Computed values

Calculations on MgPtIn4 [No. 140] with DFT-r2SCAN yield a ħω_p (intraband, unscreened) of 4.94 eV, a smallest eigenvalue of the unscreened plasma frequency tensor of 4.06 eV, an energy of the lowest plasmon mode of 12.15 eV, a plasmonic quality factor −ε1/ε2 at 633 nm of 0.16, a solar-weighted absorptance of an optically thick sample of 32 % and a daylight transmittance of a 10 nm film of 14 %.
Calculations on Ti2FeNi [No. 225] with DFT-r2SCAN yield a ħω_p (intraband, unscreened) of 4.61 eV, an energy of the lowest plasmon mode of 8.67 eV, a solar-weighted absorptance of an optically thick sample of 44 %, a daylight transmittance of a 10 nm film of 21 % and a ⟨ε2^inter⟩ (800–2500 nm) of 23.
With DFT-r2SCAN, we obtain for CaPd3As [Imma] a ħω_p (intraband, unscreened) of 3.68 eV, a smallest eigenvalue of the unscreened plasma frequency tensor of 3.58 eV, a plasmonic quality factor −ε1/ε2 at 633 nm of 0.21, a solar-weighted absorptance of an optically thick sample of 44 %, a daylight transmittance of a 10 nm film of 27 % and a width of the photon-energy range with hyperbolic dispersion of 0.00 eV.
Calculations on MgRhZn [No. 38] with DFT-r2SCAN yield a ħω_p (intraband, unscreened) of 4.88 eV, a smallest eigenvalue of the unscreened plasma frequency tensor of 3.95 eV, an energy of the lowest plasmon mode of 14.64 eV, a plasmonic quality factor −ε1/ε2 at 633 nm of 0.28, a solar-weighted absorptance of an optically thick sample of 41 % and a daylight transmittance of a 10 nm film of 29 %.
Calculations on La2MgPd4Ga3 [P-4m2] with DFT-r2SCAN yield a ħω_p (intraband, unscreened) of 4.40 eV, a smallest eigenvalue of the unscreened plasma frequency tensor of 3.64 eV, an energy of the lowest plasmon mode of 11.30 eV, a plasmonic quality factor −ε1/ε2 at 633 nm of 0.79, a solar-weighted absorptance of an optically thick sample of 35 % and a daylight transmittance of a 10 nm film of 39 %.
Calculations on MgPd6Au2 [No. 12] with DFT-r2SCAN yield a ħω_p (intraband, unscreened) of 3.75 eV, a smallest eigenvalue of the unscreened plasma frequency tensor of 3.36 eV, a plasmonic quality factor −ε1/ε2 at 633 nm of 0.55, a solar-weighted absorptance of an optically thick sample of 32 %, a daylight transmittance of a 10 nm film of 26 % and a width of the photon-energy range with hyperbolic dispersion of 0.00 eV.
Calculations on Ag2CuAlTe4 [I-4] with r2SCAN+rVV10 yield a ħω_p (intraband, unscreened) of 3.16 eV, an energy of the lowest plasmon mode of 1.88 eV, a transparency window width above the plasmon energy of 0.00 eV, a solar-weighted absorptance of an optically thick sample of 57 %, a daylight transmittance of a 10 nm film of 92 % and a width of the photon-energy range with hyperbolic dispersion of 0.00 eV.
Calculations on TiRhSn [No. 189] with DFT-r2SCAN yield a ħω_p (intraband, unscreened) of 1.41 eV, an energy of the lowest plasmon mode of 12.73 eV, a solar-weighted absorptance of an optically thick sample of 45 %, a daylight transmittance of a 10 nm film of 16 % and a ⟨ε2^inter⟩ (800–2500 nm) of 28.